C6H10N2O4 (Ibam, No. 72); HSE06+D3(BJ); theoretical smallest direct gap 2.509 eV
Ba5SnS6 (C2/m), -1.5% biaxial strain in the (100) plane; AM05; theoretical smallest direct gap 2.225 eV
C18H8N4O2 (C2/m, No. 12), at a pressure of 1.5 GPa; HSE06+D3; theoretical smallest direct gap 2.739 eV
PbGe3O8 (C2/m), -0.8% uniaxial strain along [010]; r2SCAN; theoretical smallest direct gap 1.067 eV